formula, space group, method, principal EFG component Vzz at the Ba site [×10²¹ V/m²], EFG asymmetry (Ba), abs(CQ) for Ba [MHz], highest ν_NQR(Ba) [MHz], principal EFG component Vzz at the Ca site [×10²¹ V/m²], EFG asymmetry (Ca)
BaCaRh2Ge2, P4mm, r2SCAN+rVV10, -11.1, 0.00, 63.5, 31.7, -0.72, 0.00